YbCoIn5 (No. 123)
functional: r2SCAN
density: 8.73 g/cm^3
energy above the convex hull of competing phases: 2 meV/atom
cohesive energy of the solid: 2.96 eV/atom
density of states at the Fermi energy: 0.43 per eV per atom

GeSi2O6 (No. 8)
functional: r2SCAN
net magnetic moment μ: 0.00 Bohr magnetons per atom

La2LuCl9 (No. 150)
functional: HSE06
theoretical E_gap: 6.50 eV

Mg2IrH5 (Cmcm)
functional: r2SCAN+rVV10
volume: 8.9 Å³/atom